Calculated properties

[Y(H2O)8]³⁺ + NH3 ⇌ [Y(NH3)(H2O)7]³⁺ + H2O in water by r2SCAN-D4/SMD//B3LYP-D4 with 12 explicit outer waters (remark: the same calculation in ωB97M-V/SMD missed its lab check; the method's mean absolute error on like measurements is 1.9 log units) -> decadic logarithm of the complexation constant at 25 °C 2.1
the aqueous equilibrium [Cu(H2O)4]⁺ + C2H3N3 ⇌ [Cu(C2H3N3)(H2O)2]⁺ + 2 H2O, ligand, in any protonation state: 1,2,4-triazole by ωB97M-V/SMD//B3LYP-D4 with 12 explicit outer waters (remark: this method missed its lab check; the method's mean absolute error on like measurements is 1.8 log units; a structure keeps a stray imaginary mode) -> decadic logarithm of the complexation constant at 25 °C 3.8, standard Gibbs free energy of reaction at 25 °C -21.6 kJ mol⁻¹
[In(H2O)6]³⁺(aq) + C6H8N3O2⁻(aq) ⇌ [In(C6H8N3O2)(H2O)3]²⁺(aq) + 3 H2O, ligand, in any protonation state: L-histidinate by PBE0-D3(BJ)/SMD//B3LYP-D4 with no outer waters (remark: the same calculation in ωB97M-V/SMD missed its lab check; the method's mean absolute error on like measurements is 8.8 log units) -> decadic logarithm of the complexation constant at 25 °C 27.5
[Co(NH2OH)(H2O)5]²⁺ + NH2OH ⇌ [Co(NH2OH)2(H2O)4]²⁺ + H2O in water, ligand, in any protonation state: hydroxylamine by ωB97M-V/C-PCM//B3LYP-D4 with no outer waters (remark: the same calculation in ωB97M-V/SMD missed its lab check) -> decadic logarithm of the complexation constant at 25 °C 2.7
binding of the HO2⁻ anion to [Pb(H2O)6]²⁺ yielding [Pb(HO2)(H2O)5]⁺ + H2O in water, ligand, in any protonation state: peroxide by r2SCAN-D4/SMD//B3LYP-D4 with 12 explicit outer waters (remark: the same calculation in ωB97M-V/SMD missed its lab check; the method's mean absolute error on like measurements is 1.9 log units) -> decadic logarithm of the complexation constant at 25 °C 4.2
the aqueous equilibrium [Ni(H2O)6]²⁺ + H2NSO3⁻ ⇌ [Ni(H2NSO3)(H2O)5]⁺ + H2O, ligand, in any protonation state: sulfamate by ωB97M-V/C-PCM//B3LYP-D4 with no outer waters (remark: the same calculation in ωB97M-V/SMD missed its lab check; a structure keeps a stray imaginary mode) -> decadic logarithm of the complexation constant at 25 °C 6.7
[Ru(H2O)6]^3+ + C2H2N3^- <=> [Ru(C2H3N3)(OH)(H2O)4]^2+ + H2O (aqueous), ligand, in any protonation state: 1,2,3-triazole by r2SCAN-D4/SMD//B3LYP-D4 with 12 explicit outer waters (remark: the same calculation in ωB97M-V/SMD missed its lab check; the method's mean absolute error on like measurements is 1.9 log units) -> decadic logarithm of the complexation constant at 25 °C 17.3
[Pd(NH3)2(H2O)2]²⁺ + NH3 ⇌ [Pd(NH3)3(H2O)]²⁺ + H2O in water by PBE0-D3(BJ)/SMD//B3LYP-D4 with 12 explicit outer waters (remark: the same calculation in ωB97M-V/SMD missed its lab check; the method's mean absolute error on like measurements is 2.2 log units) -> decadic logarithm of the complexation constant at 25 °C 10.9
aqueous ligand substitution [TiF5(H2O)]⁻ + F⁻ → [TiF6]²⁻ + H2O by PBE0-D3(BJ)/SMD//B3LYP-D4 with no outer waters (remark: the same calculation in ωB97M-V/SMD missed its lab check; the method's mean absolute error on like measurements is 8.8 log units) -> decadic logarithm of the complexation constant at 25 °C 14.9
ligand-exchange equilibrium [Zn(C2H7NO)(H2O)4]²⁺ + C2H7NO ⇌ [Zn(C2H7NO)2(H2O)2]²⁺ + 2 H2O in water, ligand, in any protonation state: ethanolamine by DLPNO-CCSD(T)/CBS//B3LYP-D4 plus ωB97M-V/SMD solvation with no outer waters (remark: the same calculation in ωB97M-V/SMD missed its lab check; the method's mean absolute error on like measurements is 9.5 log units) -> decadic logarithm of the complexation constant at 25 °C 6.3
formation of [Co(NO2)(H2O)4]⁺ from [Co(H2O)6]²⁺ and NO2⁻ with release of 2 H2O in aqueous solution, ligand, in any protonation state: nitrite by ωB97M-V/SMD//B3LYP-D4 with no outer waters (remark: this method missed its lab check; the method's mean absolute error on like measurements is 8.1 log units) -> decadic logarithm of the complexation constant at 25 °C 4.6, standard Gibbs free energy of reaction at 25 °C -26.5 kJ mol⁻¹
the aqueous equilibrium [Au(H2O)2]⁺ + S2O3²⁻ ⇌ [Au(S2O3)(H2O)]⁻ + H2O, ligand, in any protonation state: thiosulfate by PBE0-D3(BJ)/SMD//B3LYP-D4 with no outer waters (remark: the same calculation in ωB97M-V/SMD missed its lab check; the method's mean absolute error on like measurements is 8.8 log units) -> decadic logarithm of the complexation constant at 25 °C 28.4